DFT results

Formula	Space group	Functional	Result
scheelite-type SrZnF4	-	HSE06	enthalpy of formation -3.29 eV atom⁻¹
TaNbRu4Ni2	I4/mmm	HISS	near-Fermi-level density of states (DOS, window half-width ≈ 0.2 eV) 0.444 states/eV per atom
NiCuAs	F-43m, no. 216	r²SCAN+rVV10	mean atomic volume 13.8 Å3/atom
SrCaO4	C2/m, no. 12	r²SCAN+D3(BJ)	mean atomic volume 13.5 Å3/atom